Calculated properties

Interstitial Fe in C [Fd-3m] (charge -2) was studied in r²SCAN, where its minimum principal value of the onsite force-constant tensor Φii of the iron atom equals 39.5 eV/Å², its on-site force constant of Fe along the intermediate principal axis equals 56.2 eV/Å² and its on-site spring constant k_max of iron in the direction of greatest stiffness equals 81.0 eV/Å².